HISS predicts that strontium at the zirconium position in monoclinic zirconium dioxide (net spin 0 μB at charge 0 and 1 μB at charge -1, in a metastable form at charge -1) (remark: one charge is never the lowest (negative U); the carrier changes its orbital on the way; one vibration describes it poorly; the host also self-traps holes; from an extrapolated curve; such barriers missed their lab check, and real ones can be far lower) has an Eb (Marcus), hole capture, q = -1 of 0.17 eV.
DD-r2SCAN gives N on O's site in anatase TiO2 in I41/amd (net spin 1 μB at charge +6 and 0 μB at charge +5, in a metastable form at charge +5) (remark: it has rearranged away from the named sites; one charge is never the lowest (negative U); an unsure charge correction; the host also self-traps holes; such barriers missed their lab check, and real ones can be far lower) an Eb (Marcus), hole capture, q = +5 of 0.00 eV.
HSE06 gives platinum at the silicon position in zinc-blende silicon carbide (net spin 0 μB at charge +2 and 1 μB at charge +1) (remark: the same atoms are lower as another defect; the carrier changes its orbital on the way; such barriers missed their lab check, and real ones can be far lower) a Marcus barrier for electron capture in charge state +2 of 1.34 eV, a classical hole-capture energy barrier from the crossing of the configuration-coordinate curves, initial charge +1 of 0.17 eV and an Eb (Marcus), hole capture, q = +1 of 0.14 eV.
HSE06 predicts that bismuth at the gallium position in zinc-blende gallium(III) arsenide (net spin 0 μB at charge +2 and 1 μB at charge +1) (remark: such barriers missed their lab check, and real ones can be far lower) has a Marcus barrier for electron capture in charge state +2 of 1.52 eV, a classical hole-capture energy barrier from the crossing of the configuration-coordinate curves, initial charge +1 of 0.10 eV and an Eb (Marcus), hole capture, q = +1 of 0.08 eV.
DD-r2SCAN gives an indium monovacancy adjacent to tin at the indium position in bixbyite indium(III) oxide in No. 206 (on the In site with 6 O neighbours at a mean 2.18 Å and the In site with 6 O neighbours at a mean 2.19 Å, net spin 2 μB at charge +2 and 1 μB at charge +1) (remark: the host also self-traps holes; such barriers missed their lab check, and real ones can be far lower) an Eb (Marcus), hole capture, q = +1 of 0.00 eV.
HSE06 predicts that a gallium interstitial adjacent to phosphorus at the nitrogen position in hexagonal gallium(III) nitride (net spin 0 μB at charge +3 and 1 μB at charge +2, in a metastable form at charge +2) (remark: one charge is never the lowest (negative U); such barriers missed their lab check, and real ones can be far lower) has a Marcus barrier for electron capture in charge state +3 of 0.04 eV, a classical hole-capture energy barrier from the crossing of the configuration-coordinate curves, initial charge +2 of 0.92 eV and an Eb (Marcus), hole capture, q = +2 of 1.01 eV.
HSE06 predicts that a fluorine interstitial adjacent to a substitutional sulfur impurity in diamond cubic silicon (net spin 0 μB at charge +1 and 1 μB at charge 0) (remark: it has rearranged away from the named sites; depends on the cell's size; such barriers missed their lab check, and real ones can be far lower) has a Marcus barrier for electron capture in charge state +1 of 0.02 eV.
HSE06 gives Zr on Ga's site next to a vacancy of Ga in β-Ga2O3 in C2/m (on the Ga site with 4 O neighbours at a mean 1.84 Å and the Ga site with 6 O neighbours at a mean 2.00 Å, net spin 1 μB at charge -1 and 0 μB at charge -2, in a metastable form at charge -1 and -2) (remark: one charge is never the lowest (negative U); the host also self-traps holes; such barriers missed their lab check, and real ones can be far lower) an Eb (Marcus), hole capture, q = -2 of 0.14 eV.
DD-r2SCAN gives nitrogen at the oxygen position in ordered Hf0.5Zr0.5O2 in No. 7 (on the O site with 2 Hf + 2 Zr neighbours at a mean 2.19 Å, and after taking an electron on the O site with 2 Hf + 2 Zr neighbours at a mean 2.19 Å, net spin 0 μB at charge +5 and 1 μB at charge +4, in a metastable form at charge +4) (remark: it has rearranged away from the named sites; one charge is never the lowest (negative U); an unsure charge correction; the carrier changes its orbital on the way; a lower structure may be missing; such barriers missed their lab check, and real ones can be far lower) a Marcus barrier for electron capture in charge state +5 of 0.11 eV.
HSE06 predicts that molybdenum at the aluminum position in alpha-aluminum oxide in No. 167 (net spin 3 μB at charge 0 and 2 μB at charge -1) (remark: the carrier changes its orbital on the way; such barriers missed their lab check, and real ones can be far lower) has a Marcus barrier for electron capture in charge state 0 of 0.02 eV.
r2SCAN predicts that a nitrogen monovacancy adjacent to carbon at the silicon position in β-silicon nitride in No. 176 (on the N site with 3 Si neighbours at a mean 1.73 Å, net spin 1 μB at charge +2 and 0 μB at charge +1) (remark: one charge is never the lowest (negative U); one charge would lose its carrier to a band; from an extrapolated curve; such barriers missed their lab check, and real ones can be far lower) has a Marcus barrier for electron capture in charge state +2 of 2.33 eV and an Eb (Marcus), hole capture, q = +1 of 0.45 eV.
HSE06 gives Hf on In's site next to a vacancy of Ga in InGaZnO4 in P2/m (with its cations ordered, on the In site with 6 O neighbours at a mean 2.19 Å, net spin 3 μB at charge +3 and 2 μB at charge +2) (remark: the same atoms are lower as another defect; the spin is unsure; the carrier changes its orbital on the way; such barriers missed their lab check, and real ones can be far lower) a Marcus barrier for electron capture in charge state +3 of 0.57 eV, a classical hole-capture energy barrier from the crossing of the configuration-coordinate curves, initial charge +2 of 0.06 eV and an Eb (Marcus), hole capture, q = +2 of 0.07 eV.
r2SCAN predicts that an oxygen monovacancy adjacent to silicon at the hafnium position in monoclinic hafnia (on the O site with 3 Hf neighbours at a mean 2.08 Å, net spin 0 μB at charge -2 and 1 μB at charge -3, in a metastable form at charge -2) (remark: it has rearranged away from the named sites; one charge is never the lowest (negative U); the host also self-traps holes; from an extrapolated curve; such barriers missed their lab check, and real ones can be far lower) has an Eb (Marcus), hole capture, q = -3 of 1.54 eV.
r2SCAN predicts that a fluorine interstitial adjacent to aluminum at the silicon position in α-quartz silicon dioxide (net spin 1 μB at charge +1 and 0 μB at charge 0) (remark: the same atoms are lower as another defect; one charge would lose its carrier to a band; depends on the cell's size; from an extrapolated curve; such barriers missed their lab check, and real ones can be far lower) has an Eb (Marcus), hole capture, q = 0 of 0.22 eV.